Relaxed structures from a DFT study of an ordered alloy with Ta on 1 of 8 Ti sites in TiN (Fm-3m); neutral Ti7TaN8 cell of symmetry Fm-3m, in tension along [100]

They can include metastable forms, forms that only their symmetry keeps from distorting, and reference structures, such as a clean host or a free molecule. Many lattices were held, and may come from another functional.

The crystal with its guest (Ti7TaN8), relaxed in r2SCAN with the lattice free:
{"group": "Fm-3m", "cell": {"a": 8.512}, "sites": [["N", "8c", 0.25, 0.25, 0.25], ["N", "24e", 0, 0, 0.2518], ["Ta", "4a", 0, 0, 0], ["Ti", "4b", 0, 0, 0.5], ["Ti", "24d", 0, 0.25, 0.25]]}

The crystal with its guest (Ti7TaN8), relaxed in r2SCAN with its tensile strain held at 1% and its other strains free:
{"group": "I4/mmm", "cell": {"a": 6.008, "c": 8.597}, "sites": [["N", "4d", 0, 0.5, 0.25], ["N", "4e", 0, 0, 0.2513], ["N", "8h", 0.2481, 0.2481, 0.5], ["Ta", "2a", 0, 0, 0], ["Ti", "2b", 0, 0, 0.5], ["Ti", "4c", 0, 0.5, 0], ["Ti", "8f", 0.25, 0.25, 0.25]]}

The crystal with its guest (Ti7TaN8), relaxed in r2SCAN with its tensile strain held at 2.5% and its other strains free:
{"group": "I4/mmm", "cell": {"a": 5.993, "c": 8.725}, "sites": [["N", "4d", 0, 0.5, 0.25], ["N", "4e", 0, 0, 0.2505], ["N", "8h", 0.248, 0.248, 0.5], ["Ta", "2a", 0, 0, 0], ["Ti", "2b", 0, 0, 0.5], ["Ti", "4c", 0, 0.5, 0], ["Ti", "8f", 0.25, 0.25, 0.25]]}

The crystal with its guest (Ti7TaN8), relaxed in r2SCAN with its tensile strain held at 5% and its other strains free:
{"group": "I4/mmm", "cell": {"a": 5.971, "c": 8.938}, "sites": [["N", "4d", 0, 0.5, 0.25], ["N", "4e", 0, 0, 0.2491], ["N", "8h", 0.2479, 0.2479, 0.5], ["Ta", "2a", 0, 0, 0], ["Ti", "2b", 0, 0, 0.5], ["Ti", "4c", 0, 0.5, 0], ["Ti", "8f", 0.25, 0.25, 0.25]]}

The crystal with its guest (Ti7TaN8), relaxed in r2SCAN with its tensile strain held at 7.5% and its other strains free:
{"group": "I4/mmm", "cell": {"a": 5.951, "c": 9.15}, "sites": [["N", "4d", 0, 0.5, 0.25], ["N", "4e", 0, 0, 0.2475], ["N", "8h", 0.2477, 0.2477, 0.5], ["Ta", "2a", 0, 0, 0], ["Ti", "2b", 0, 0, 0.5], ["Ti", "4c", 0, 0.5, 0], ["Ti", "8f", 0.25, 0.25, 0.25]]}

The crystal with its guest (Ti7TaN8), relaxed in r2SCAN with its tensile strain held at 10% and its other strains free:
{"group": "I4/mmm", "cell": {"a": 5.931, "c": 9.363}, "sites": [["N", "4d", 0, 0.5, 0.25], ["N", "4e", 0, 0, 0.2457], ["N", "8h", 0.2476, 0.2476, 0.5], ["Ta", "2a", 0, 0, 0], ["Ti", "2b", 0, 0, 0.5], ["Ti", "4c", 0, 0.5, 0], ["Ti", "8f", 0.25, 0.25, 0.25]]}

The crystal with its guest (Ti7TaN8), relaxed in r2SCAN with its tensile strain held at 15% and its other strains free:
{"group": "I4/mmm", "cell": {"a": 5.889, "c": 9.789}, "sites": [["N", "4d", 0, 0.5, 0.25], ["N", "4e", 0, 0, 0.2413], ["N", "8h", 0.2474, 0.2474, 0.5], ["Ta", "2a", 0, 0, 0], ["Ti", "2b", 0, 0, 0.5], ["Ti", "4c", 0, 0.5, 0], ["Ti", "8f", 0.25, 0.25, 0.25]]}

The crystal with its guest (Ti7TaN8), relaxed in r2SCAN with its tensile strain held at 17.5% and its other strains free:
{"group": "I4/mmm", "cell": {"a": 5.869, "c": 10.002}, "sites": [["N", "4d", 0, 0.5, 0.25], ["N", "4e", 0, 0, 0.2383], ["N", "8h", 0.2473, 0.2473, 0.5], ["Ta", "2a", 0, 0, 0], ["Ti", "2b", 0, 0, 0.5], ["Ti", "4c", 0, 0.5, 0], ["Ti", "8f", 0.25, 0.25, 0.25]]}

The crystal with its guest (Ti7TaN8), relaxed in r2SCAN with its tensile strain held at 12.5% and its other strains free:
{"group": "I4/mmm", "cell": {"a": 5.911, "c": 9.576}, "sites": [["N", "4d", 0, 0.5, 0.25], ["N", "4e", 0, 0, 0.2434], ["N", "8h", 0.2475, 0.2475, 0.5], ["Ta", "2a", 0, 0, 0], ["Ti", "2b", 0, 0, 0.5], ["Ti", "4c", 0, 0.5, 0], ["Ti", "8f", 0.25, 0.25, 0.25]]}

The crystal with its guest (Ti7TaN8), relaxed in PBEsol with the lattice free:
{"group": "Fm-3m", "cell": {"a": 8.459}, "sites": [["N", "8c", 0.25, 0.25, 0.25], ["N", "24e", 0, 0, 0.2524], ["Ta", "4a", 0, 0, 0], ["Ti", "4b", 0, 0, 0.5], ["Ti", "24d", 0, 0.25, 0.25]]}

The crystal with its guest (Ti7TaN8), relaxed in PBEsol with its tensile strain held at 1% and its other strains free:
{"group": "I4/mmm", "cell": {"a": 5.971, "c": 8.543}, "sites": [["N", "4d", 0, 0.5, 0.25], ["N", "4e", 0, 0, 0.2519], ["N", "8h", 0.2475, 0.2475, 0.5], ["Ta", "2a", 0, 0, 0], ["Ti", "2b", 0, 0, 0.5], ["Ti", "4c", 0, 0.5, 0], ["Ti", "8f", 0.25, 0.25, 0.25]]}

The crystal with its guest (Ti7TaN8), relaxed in PBEsol with its tensile strain held at 2.5% and its other strains free:
{"group": "I4/mmm", "cell": {"a": 5.957, "c": 8.67}, "sites": [["N", "4d", 0, 0.5, 0.25], ["N", "4e", 0, 0, 0.2512], ["N", "8h", 0.2475, 0.2475, 0.5], ["Ta", "2a", 0, 0, 0], ["Ti", "2b", 0, 0, 0.5], ["Ti", "4c", 0, 0.5, 0], ["Ti", "8f", 0.25, 0.25, 0.25]]}

The crystal with its guest (Ti7TaN8), relaxed in PBEsol with its tensile strain held at 5% and its other strains free:
{"group": "I4/mmm", "cell": {"a": 5.937, "c": 8.882}, "sites": [["N", "4d", 0, 0.5, 0.25], ["N", "4e", 0, 0, 0.2498], ["N", "8h", 0.2473, 0.2473, 0.5], ["Ta", "2a", 0, 0, 0], ["Ti", "2b", 0, 0, 0.5], ["Ti", "4c", 0, 0.5, 0], ["Ti", "8f", 0.25, 0.25, 0.25]]}

The crystal with its guest (Ti7TaN8), relaxed in PBEsol with its tensile strain held at 7.5% and its other strains free:
{"group": "I4/mmm", "cell": {"a": 5.919, "c": 9.093}, "sites": [["N", "4d", 0, 0.5, 0.25], ["N", "4e", 0, 0, 0.2483], ["N", "8h", 0.2472, 0.2472, 0.5], ["Ta", "2a", 0, 0, 0], ["Ti", "2b", 0, 0, 0.5], ["Ti", "4c", 0, 0.5, 0], ["Ti", "8f", 0.25, 0.25, 0.25]]}

The crystal with its guest (Ti7TaN8), relaxed in PBEsol with its tensile strain held at 10% and its other strains free:
{"group": "I4/mmm", "cell": {"a": 5.899, "c": 9.305}, "sites": [["N", "4d", 0, 0.5, 0.25], ["N", "4e", 0, 0, 0.2466], ["N", "8h", 0.2471, 0.2471, 0.5], ["Ta", "2a", 0, 0, 0], ["Ti", "2b", 0, 0, 0.5], ["Ti", "4c", 0, 0.5, 0], ["Ti", "8f", 0.25, 0.25, 0.25]]}

The crystal with its guest (Ti7TaN8), relaxed in PBEsol with its tensile strain held at 15% and its other strains free:
{"group": "I4/mmm", "cell": {"a": 5.857, "c": 9.728}, "sites": [["N", "4d", 0, 0.5, 0.25], ["N", "4e", 0, 0, 0.2422], ["N", "8h", 0.2469, 0.2469, 0.5], ["Ta", "2a", 0, 0, 0], ["Ti", "2b", 0, 0, 0.5], ["Ti", "4c", 0, 0.5, 0], ["Ti", "8f", 0.25, 0.25, 0.25]]}

The crystal with its guest (Ti7TaN8), relaxed in PBEsol with its tensile strain held at 17.5% and its other strains free:
{"group": "I4/mmm", "cell": {"a": 5.838, "c": 9.939}, "sites": [["N", "4d", 0, 0.5, 0.25], ["N", "4e", 0, 0, 0.2391], ["N", "8h", 0.2468, 0.2468, 0.5], ["Ta", "2a", 0, 0, 0], ["Ti", "2b", 0, 0, 0.5], ["Ti", "4c", 0, 0.5, 0], ["Ti", "8f", 0.25, 0.25, 0.25]]}

The crystal with its guest (Ti7TaN8), relaxed in PBEsol with its tensile strain held at 12.5% and its other strains free:
{"group": "I4/mmm", "cell": {"a": 5.879, "c": 9.516}, "sites": [["N", "4d", 0, 0.5, 0.25], ["N", "4e", 0, 0, 0.2442], ["N", "8h", 0.247, 0.247, 0.5], ["Ta", "2a", 0, 0, 0], ["Ti", "2b", 0, 0, 0.5], ["Ti", "4c", 0, 0.5, 0], ["Ti", "8f", 0.25, 0.25, 0.25]]}

The crystal with its guest (Ti7TaN8), relaxed in RPBE with the lattice free:
{"group": "Fm-3m", "cell": {"a": 8.595}, "sites": [["N", "8c", 0.25, 0.25, 0.25], ["N", "24e", 0, 0, 0.2517], ["Ta", "4a", 0, 0, 0], ["Ti", "4b", 0, 0, 0.5], ["Ti", "24d", 0, 0.25, 0.25]]}

The crystal with its guest (Ti7TaN8), relaxed in RPBE with its tensile strain held at 1% and its other strains free:
{"group": "I4/mmm", "cell": {"a": 6.066, "c": 8.681}, "sites": [["N", "4d", 0, 0.5, 0.25], ["N", "4e", 0, 0, 0.2512], ["N", "8h", 0.2482, 0.2482, 0.5], ["Ta", "2a", 0, 0, 0], ["Ti", "2b", 0, 0, 0.5], ["Ti", "4c", 0, 0.5, 0], ["Ti", "8f", 0.25, 0.25, 0.25]]}

The crystal with its guest (Ti7TaN8), relaxed in RPBE with its tensile strain held at 2.5% and its other strains free:
{"group": "I4/mmm", "cell": {"a": 6.051, "c": 8.81}, "sites": [["N", "4d", 0, 0.5, 0.25], ["N", "4e", 0, 0, 0.2504], ["N", "8h", 0.2481, 0.2481, 0.5], ["Ta", "2a", 0, 0, 0], ["Ti", "2b", 0, 0, 0.5], ["Ti", "4c", 0, 0.5, 0], ["Ti", "8f", 0.25, 0.25, 0.25]]}

The crystal with its guest (Ti7TaN8), relaxed in RPBE with its tensile strain held at 5% and its other strains free:
{"group": "I4/mmm", "cell": {"a": 6.028, "c": 9.024}, "sites": [["N", "4d", 0, 0.5, 0.25], ["N", "4e", 0, 0, 0.249], ["N", "8h", 0.2479, 0.2479, 0.5], ["Ta", "2a", 0, 0, 0], ["Ti", "2b", 0, 0, 0.5], ["Ti", "4c", 0, 0.5, 0], ["Ti", "8f", 0.25, 0.25, 0.25]]}

The crystal with its guest (Ti7TaN8), relaxed in RPBE with its tensile strain held at 7.5% and its other strains free:
{"group": "I4/mmm", "cell": {"a": 6.009, "c": 9.239}, "sites": [["N", "4d", 0, 0.5, 0.25], ["N", "4e", 0, 0, 0.2473], ["N", "8h", 0.2478, 0.2478, 0.5], ["Ta", "2a", 0, 0, 0], ["Ti", "2b", 0, 0, 0.5], ["Ti", "4c", 0, 0.5, 0], ["Ti", "8f", 0.25, 0.25, 0.25]]}

The crystal with its guest (Ti7TaN8), relaxed in RPBE with its tensile strain held at 10% and its other strains free:
{"group": "I4/mmm", "cell": {"a": 5.986, "c": 9.454}, "sites": [["N", "4d", 0, 0.5, 0.25], ["N", "4e", 0, 0, 0.2455], ["N", "8h", 0.2477, 0.2477, 0.5], ["Ta", "2a", 0, 0, 0], ["Ti", "2b", 0, 0, 0.5], ["Ti", "4c", 0, 0.5, 0], ["Ti", "8f", 0.25, 0.25, 0.25]]}

The crystal with its guest (Ti7TaN8), relaxed in RPBE with its tensile strain held at 15% and its other strains free:
{"group": "I4/mmm", "cell": {"a": 5.941, "c": 9.884}, "sites": [["N", "4d", 0, 0.5, 0.25], ["N", "4e", 0, 0, 0.2411], ["N", "8h", 0.2474, 0.2474, 0.5], ["Ta", "2a", 0, 0, 0], ["Ti", "2b", 0, 0, 0.5], ["Ti", "4c", 0, 0.5, 0], ["Ti", "8f", 0.25, 0.25, 0.25]]}

The crystal with its guest (Ti7TaN8), relaxed in RPBE with its tensile strain held at 12.5% and its other strains free:
{"group": "I4/mmm", "cell": {"a": 5.964, "c": 9.669}, "sites": [["N", "4d", 0, 0.5, 0.25], ["N", "4e", 0, 0, 0.2431], ["N", "8h", 0.2475, 0.2475, 0.5], ["Ta", "2a", 0, 0, 0], ["Ti", "2b", 0, 0, 0.5], ["Ti", "4c", 0, 0.5, 0], ["Ti", "8f", 0.25, 0.25, 0.25]]}
